Simulation summary

| compound | symmetry | method | bulk modulus [GPa] |
|---|---|---|---|
| Au3TaTe4 | P-43m | PET-OMat-S (machine-learned potential) | 21 |